Compound  Symmetry  System  Theory  Near-Fermi-level density of states (DOS, window half-width ≈ 0.4 eV) [states/eV per atom]
Ca4InSb  P4/mmm  neutral In vacancy, 24-atom cell  DFT (LDA)  0.576
Pt7Ag2  P-31m  -  hybrid DFT (HSE06)  0.725
RhIr$_{9}$Nb$_{2}$  P4/mmm  substitutional Au impurity at the Ir site (site 2 of 4), 11.1% Au doping  hybrid DFT (HSE06)  0.614
Rh3CuAl4  Pmmm  neutral Cu vacancy, 32-atom cell  DFT-PBEsol  0.366